| Compound | Symmetry | Case | Method | Remark | Result |
|---|---|---|---|---|---|
| hafnium zirconate | #7 | complex of substitutional Si on the Hf site and substitutional N on the O site, ferroelectric orthorhombic phase with alternating (001) planes of Hf and Zr, q = +3, at the O site neighboring 2 Hf at 2.04–2.13 Å and 1 Zr at 2.17 Å | r²SCAN | such values missed their lab check, which had only other elements | initial-state chemical shift of the zirconium 3d binding energy for one atom 3.3 Å from the centre of the defect, referenced to the perfect lattice 0.44 eV; initial-state chemical shift of the hafnium 4f binding energy for one atom 3.3 Å from the centre of the defect, referenced to the perfect lattice 0.40 eV; initial-state chemical shift of the zirconium 3d binding energy for one atom 3.5 Å from the centre of the defect, referenced to the perfect lattice 0.63 eV |
| [Pb(C6H5O2)(H2O)2]⁺ in aqueous solution | - | distorted seesaw, singlet, ligand bound by 1 phenolic O and 1 phenolic OH, protonated at coordinated phenolic O; ligand, in any protonation state: catecholate | B3LYP-D4/C-PCM with no outer waters | - | largest harmonic wavenumber 3824 cm⁻¹ |
| bare (101) surface of anatase TiO2 | - | reaction Ti(OiPr)4 → Ti(OiPr)3* + OiPr* (dissociative adsorption), 1.16 nm² slab cell | r2SCAN+rVV10 | - | zero-point vibrational contribution to ΔE_ads in the pre-reaction state 0.00 eV; zero-point energy correction to the reaction energy from the separated reactants to the product -0.01 eV |
| 4H-carborundum | - | complex of substitutional B on the Si site and substitutional Al on the Si site, ground-state structure at each charge state q | DD-r2SCAN | the pair may not be bound; its two charges lie on unlike sites or axes; not checked against measurements | (-/2-) defect level above the top of the valence band 1.24 eV; pressure coefficient of ε(-1/-2) − EV -15 meV/GPa; pressure derivative of the (-1/-2) level depth below the conduction-band minimum 18 meV/GPa |